Simulation summary

- Mg2Ga (0001) (P63/mmc), film 21.6 angstroms in thickness: MS2 work function 3.72 eV
- manganese(II) fluoride (MnF2) (Pbcn): PBEsol+DMFT largest lasting moment of a d shell in the paramagnet 4.922 μB, largest instantaneous moment of a d shell 4.930 μB
- YbCr2Si2 (I4/mmm), (100) surface, 3.7 Å film: GGA-PBEsol mean distance to the nearest neighbour 2.445 Å, distance between the film's outermost nuclei 2.344 Å, shortest distance between two atoms 2.269 Å
- SrTe3 (P-421m): r²SCAN onset of strong absorption (10 per μm) 1.615 eV, reflectance at 589 nm 48.29 %, refractive index at 589 nm 4.585, extinction coefficient at 589 nm 2.068, refractive index at 193 nm 1.427, extinction coefficient at 193 nm 1.745
- WMo2Se4Te2 (Cm): TASK calculated band gap 1.14 eV
- titanium trisulfide (TiS3) (P21/m), chromium at the titanium position, 1 out of 8: r2SCAN+rVV10 lattice constant a 5.045 Å, lattice constant b 3.386 Å, lattice constant c 8.810 Å, mean distance from the doped site to its 8 nearest neighbours 2.508 Å, change in volume per atom 0.272 %
- ordered PtSe1.8Te0.2 (P3m1), neutral selenium-on-platinum antisite defect (site 3 of 5), 60-atom host supercell: r2SCAN+D3(BJ) density of states within about 0.4 eV of the Fermi level 0.234 states/eV per atom
- Ir6Zn5Ge (0 1 0) (Cmmm), film 6.4 angstroms in thickness: HSEsol (remark: doubtful: it includes the strain energy of another functional's geometry) surface energy 2.24 J/m2